DFT results

NpRh<sub>2</sub>K<sub>2</sub>Se<sub>6</sub> (space group C2/m, #12) was studied in r2SCAN+rVV10, where its mean Bader basin volume (K) equals 22.1 Å³, its mean Bader basin volume (Rh) equals 15.5 Å³, its mean Bader basin volume (Np) equals 19.9 Å³ and its mean Bader basin volume (Se) equals 30.5 Å³.
Within r2SCAN+rVV10, C<sub>22</sub>H<sub>20</sub>N<sub>6</sub>O<sub>10</sub>Zn (space group P-1, #2) is found to have a formation energy of -0.42 eV per atom.
Ga<sub>2</sub>Ni<sub>9</sub>Te (space group P4/mmm, #123) was studied in r2SCAN meta-GGA, where its elastic constant (C11) equals 286 GPa, its elastic constant (C12) equals 139 GPa, its elastic constant (C13) equals 149 GPa, its elastic constant (C33) equals 260 GPa, its elastic constant (C44) equals 98.0 GPa and its elastic constant (C66) equals 95.8 GPa.
Within r2SCAN+rVV10, La3GaBr3 (space group Pm-3m) is found to have a formation energy of -1.61 eV per atom.
Tl5Br2Cl3 (space group C2/m) was studied in r2SCAN+rVV10, where its electron density of states mass equals 0.37 m_e, its effective density of conduction states at 300 K equals 5.6e+18 per cm³, its distance to the next conduction band equals 1.20 eV, its hole mass equals 0.53 m_e, its hole density of states mass equals 0.53 m_e and its effective density of valence states at 300 K equals 9.6e+18 per cm³.
CuScP<sub>2</sub> (space group P4/nmm, #129) was studied in r2SCAN meta-GGA, where its field gradient Vzz (Sc) equals 1.10 ×10²¹ V/m², its field gradient's asymmetry (Sc) equals 0.00, its quadrupole coupling size (Sc) equals 5.84 MHz, its highest NQR line (Sc) equals 1.25 MHz, its field gradient Vzz (Cu) equals 1.34 ×10²¹ V/m² and its field gradient's asymmetry (Cu) equals 0.00.
Within r2SCAN+U+rVV10, MnHfF6 (space group C2/m) is found to have a nearest neighbours (Hf–F) of 2.00 Å and a nearest neighbours (Mn–F) of 2.06 Å.
Within r2SCAN+rVV10, C<sub>8</sub>H<sub>20</sub>Br<sub>4</sub>N<sub>2</sub>Pb (space group P2<sub>1</sub>/c, #14) is found to have an elastic constant (C46) of -0.7 GPa.
Within r2SCAN meta-GGA, Zn<sub>4</sub>AgPd<sub>3</sub>Sr<sub>2</sub> (space group P-4m2, #115) is found to have a permittivity at 633 nm (ε1) of -13 and a permittivity at 633 nm (ε2) of 12.
Within r2SCAN+rVV10, ordered MgTe<sub>0.75</sub>S<sub>0.25</sub> (space group Pmn2<sub>1</sub>, #31) is found to have a distance to the next valence band of 0.00 eV.
BiAgCa<sub>2</sub>S<sub>4</sub> (space group Fmm2, #42) was studied in r2SCAN meta-GGA, where its formation energy equals -1.38 eV per atom.
Ag<sub>7</sub>Se<sub>3</sub>S (space group Cm, #8) was studied in r2SCAN meta-GGA, where its plasma frequency equals 1.89 eV, its rms Fermi velocity equals 2.79 ×10⁵ m/s, its resistivity times mean free path equals 43.3 ×10⁻¹⁶ Ω m², its lowest plasma frequency equals 0.88 eV, its highest plasma frequency equals 2.58 eV and its resistivity times mean free path along best axis equals 24.0 ×10⁻¹⁶ Ω m².